Calculated properties

| formula | symmetry | functional | volume [Å³ per atom] |
|---|---|---|---|
| Au2CdSiSe2Te2 | C2 | SevenNet-0+D3(BJ) (machine-learned potential) | 25.9 |
| ordered LiIn0.5Ga0.5Te2 | I-4, No. 82 | HSE06 hybrid DFT | 31.6 |